Simulation summary

Within r2SCAN+rVV10, VBa₂Se₄ in P2₁/m (calculated at 600 K) is found to have a κL of 0.55 W m⁻¹ K⁻¹, a κL (isotopically pure) of 0.55 W m⁻¹ K⁻¹, a polycrystalline lattice thermal conductivity (100 nm grain size) of 0.51 W m⁻¹ K⁻¹, a phonon thermal diffusivity of 0.41 mm²/s, a volumetric heat capacity at constant volume of 1.36 MJ/(m³ K) and a heat-capacity-weighted anharmonic linewidth (% of frequency) of 5.6.

Within r2SCAN meta-GGA, Cd₂K₂O₃ in P2₁/c (calculated at 300 K) is found to have a lattice thermal conductivity along the a axis within a single 100 nm grain of 1.1 W m⁻¹ K⁻¹, an intragrain lattice thermal conductivity along b for a grain size of 100 nm of 0.88 W m⁻¹ K⁻¹ and a grain-interior phonon thermal conductivity parallel to c at 100 nm grain size of 0.86 W m⁻¹ K⁻¹.

Within r2SCAN meta-GGA, marcasite FeTe₂ (calculated at 600 K) is found to have a third-order force as a percentage of the second-order force for classical thermal displacements of 17, a percentage contribution of four-phonon processes to the scattering of heat-carrying phonons of 6 and a percent of lattice heat conduction due to interband phonon tunneling of 1.

monoclinic PdSe₂ (calculated at 600 K) was studied in r2SCAN meta-GGA, where its median vg of heat-carrying phonons along the κ_max direction equals 1.5 km/s and its median phonon lifetime (heat-carrying modes, κ_max direction) equals 11 ps.

Y5AgSe8 in F-43m was studied in r2SCAN+rVV10, where its rms vibrational amplitude of silver along a single axis at T = 298 K equals 0.146 Å, its rms vibrational amplitude of yttrium along a single axis at T = 298 K equals 0.115 Å and its rms vibrational amplitude of selenium along a single axis at T = 298 K equals 0.116 Å.

Within HSE06 hybrid DFT, Rb₄OBr₂ in I4/mmm is found to have an ε_inf of 2.50, a refractive index of 1.58, an optical birefringence of 0.024, a reflectance in the transparent region below the gap of 0.051 and an electronic polarizability of 19.7 Å³ per formula unit.

Valence-band holes in Ga₂Te₃ in Imm2 was studied in HSE06+SOC, where its Seebeck coefficient at 300 K and a carrier concentration of 1e+18 cm⁻³ equals 519 uV/K, its Seebeck coefficient at 300 K and a carrier concentration of 1e+19 cm⁻³ equals 324 uV/K, its Seebeck coefficient at 300 K and a carrier concentration of 1e+20 cm⁻³ equals 142 uV/K and its Seebeck coefficient at 300 K and a carrier concentration of 1e+21 cm⁻³ equals 22 uV/K.

ScOBr in Pmmn was studied in r2SCAN+rVV10, where its E above hull equals 0.0 meV/atom, its cohesive energy equals 5.93 eV/atom and its ρ equals 3.87 g cm⁻³.